{"compound": "Bi2O2S", "space_group": "C2/c", "method": "WC", "calculated VBM–CBM gap [eV]": 1.2}
{"compound": "Ti6AlSiC4", "space_group": "P-6m2", "method": "DFT-r2SCAN", "calculated VBM–CBM gap [eV]": 0.0}
{"compound": "VGeP", "space_group": "P4/nmm", "method": "HISS", "calculated VBM–CBM gap [eV]": 0.0}
{"compound": "hcp Al", "space_group": "P63/mmc", "method": "DFT-r2SCAN", "calculated VBM–CBM gap [eV]": 0.0, "measured": "Al (phase not stated): band gap 0 eV (a metal, no gap)"}